| Compound | Case | Method | Remark | Result |
|---|---|---|---|---|
| adsorbate-free Ir(111) | Ru atom (bonded to 4 O, and to Ir of the surface) of intact adsorbed RuO4, coverage 0.98 × 10¹⁴ cm⁻² | r2SCAN+rVV10 | at best metastable, as a reacted form is lower | smallest bonded Ru–O distance 1.67 angstrom; d_max(Ru–O) 1.92 angstrom; d(Ru–Ir_surf) 2.56 angstrom; vertical distance above the highest heavy atom of the adsorbate-free surface 2.3 angstrom |
| adsorbate-free Al(111) | Cl atom (bonded to Al) of intact adsorbed AlCl3, coverage 0.91 × 10¹⁴ cm⁻² | r2SCAN on r2SCAN+rVV10 geometries | a charge-transfer final state, so the main line may lie higher | Cl Bader charge (core-hole state, incl. hole charge) -0.05 e; Bader electron gain ΔN of the adsorbate in response to core ionization (overestimates the transferred charge) 0.67 |